- monoclinic HfZrN₂O [Cm], +3% biaxial strain in the (010) plane: DFT-PBEsol hole mass (harmonic mean over directions) 0.994 m_e, energy relative to the unstrained cell 28.12 meV/atom, mean in-plane stress, positive in tension 12.62 GPa
- LaYCo2O6 [P-3m1]: PBE+U (remark: not the ground state) density of states within about 0.2 eV of the Fermi level 0.329 states/eV per atom, spin polarisation near the Fermi level -45.07 %, largest spin moment on one atom 3.035 μB
- orthorhombic Cu₂WS₂Se₂ [Fmm2], +0.8% uniaxial strain along [010]: PBE+D3(BJ) energy relative to the unstrained cell 0.244 meV/atom, uniaxial stress, positive in tension 0.508 GPa
- HgZnS2 [R3m]: DFT-r2SCAN calculated smallest direct gap 0.907 eV
- monoclinic PbSn₃O₄ [Cm]: rev-vdW-DF2 lattice constant a 5.120 Å, lattice constant b 4.714 Å, lattice constant c 12.05 Å, density 7.164 g/cm³, mean distance to the nearest neighbour 2.169 Å, β of the conventional cell 91.33 °
- orthorhombic BaZrPb₂Se₇ [Imma]: DFT-PBE calculated smallest direct gap 0.152 eV
- orthorhombic FeMnB [Fmmm]: DFT (LDA) magnetic moment 0.50 μB per atom
- tetragonal BaCaTi₂O₆ [P4mm], -2% biaxial strain in the (001) plane: DFT-PBE lattice constant a 5.422 Å, lattice constant c 4.610 Å, density 4.522 g/cm³, mean distance to the nearest neighbour 2.003 Å, shortest distance from Ca to its first shell of neighbours 2.339 Å, longest distance from Ca to its first shell of neighbours 2.339 Å
- In4SbBi3 [Amm2], -1.6% uniaxial strain along [010]: SevenNet-l3i5 (machine-learned potential) energy relative to the unstrained cell 0.350 meV/atom, uniaxial stress, positive in tension -0.226 GPa
- MgTaO3 [Pm-3m]: vdW-DF Poisson's ratio (Hill average) 0.399
- cubic perovskite KPbBr3 [Pm-3m]: revPBE+D3(BJ) shear modulus (Hill average) 8.75 GPa, Young's modulus (Hill average) 23.05 GPa, elastic constant C11 53.13 GPa, elastic constant C12 5.08 GPa, elastic constant C44 3.74 GPa
- hexagonal CaMnCo₁₀ [P6/mmm], on the lattice of CaTiCo10: DFT-PBE magnetic moment 1.73 μB per atom
- monoclinic Ga₄NPAs₂ [C2]: HSE06@PBE calculated band gap 1.22 eV
- L10 MnGa [P4/mmm], at 3 GPa: DFT-r2SCAN volume 13.2 Å³ per atom
- 3R-MoSSe: DFT (LDA) formation energy -0.92 eV per atom
- WC-type NbN, +2% biaxial strain in the (0001) plane: PET-MAD-S 1.6 (machine-learned potential) (remark: without LO-TO splitting) highest zone-center phonon 498 cm⁻¹